Computed values

| crystal | case | functional | shortest Sn-Ir distance [Å] | Bader charge of the Sn solute [e] | expansion normal to the boundary, relative to the clean one [Å] |
|---|---|---|---|---|---|
| tin-containing Σ = 5 (001) twist boundary in face-centred cubic Ir | replacing Ir, 2.71 solute atoms per nm² | DFT-r2SCAN | 2.79 | 1.10 | 0.10 |